First-principles data

Within r²SCAN+rVV10, orthorhombic PdNb8 [Fmmm, No. 69] is found to have an enthalpy of formation of -0.07 eV/atom.